Within rev-vdW-DF2, hexagonal Sc$_2$AsTe in P6$_3$/mmc (remark: doubtful: it includes the strain energy of another functional's geometry) is found to have a formation energy from the elements of -1.40 eV per atom.

rhombohedral MgPb$_3$SnTe$_5$ in R3m was studied in DFT (PBEsol), where its formation energy from the elements equals -0.44 eV per atom.

Within PET-OMat-S (machine-learned potential), tetragonal Ge$_2$W in I4/mmm is found to have a formation energy from the elements of 0.07 eV per atom.

trigonal CuAgAl$_2$O$_4$ in P$\bar{3}$m1 (2 + 2 superlattice) was studied in DFT (r2SCAN), where its formation energy from the elements equals -2.28 eV per atom.

Within DFT-LDA, TlClBr2 in P1 (remark: doubtful: it includes the strain energy of another functional's geometry) is found to have a formation energy from the elements of -0.85 eV per atom.

Within hybrid DFT (HSE06), tetragonal CdPbSe$_2$ in P4/mmm is found to have a formation energy from the elements of -0.55 eV per atom.

orthorhombic TaW$_3$Ni$_2$ in Fmm2 was studied in DFT (PBEsol), where its formation energy from the elements equals -0.03 eV per atom.

RuIrGeSi in Cmmm was studied in optPBE-vdW, where its formation energy from the elements equals -0.22 eV per atom.

hexagonal LaAgCuZn$_3$ in P$\bar{6}$m2 was studied in SCAN+rVV10 (remark: doubtful: it includes the strain energy of another functional's geometry), where its formation energy from the elements equals -0.30 eV per atom.

K2ScRuO6 in Amm2, No. 38 was studied in DFT (r2SCAN), where its formation energy from the elements equals -1.80 eV per atom.

Within hybrid DFT (HSE06), Al3BN2As2 in P3m1 is found to have a formation energy from the elements of -0.55 eV per atom.

TaTiZnGa in I-4m2 was studied in rev-vdW-DF2, where its formation energy from the elements equals -0.22 eV per atom.

Within hybrid DFT (HSE06), tetragonal ZrIr$_2$Pt in P4/mmm is found to have a formation energy from the elements of -1.00 eV per atom.

triclinic AuAsSe$_4$ in P$\bar{1}$ was studied in rVV10, where its formation energy from the elements equals 0.09 eV per atom.

Within PET-OMat-S (machine-learned potential), monoclinic MgCdB$_4$C$_4$ in P2/m is found to have a formation energy from the elements of 0.04 eV per atom.

Within PET-MAD-S 1.6 (machine-learned potential), Be2Hg2STe3 in Pmm2 is found to have a formation energy from the elements of -0.34 eV per atom.